Calculated properties

According to HSE06, ordered HfAs0.5P0.5 [R-3m] has a density of states within about 0.4 eV of the Fermi level of 0.334 states/eV per atom.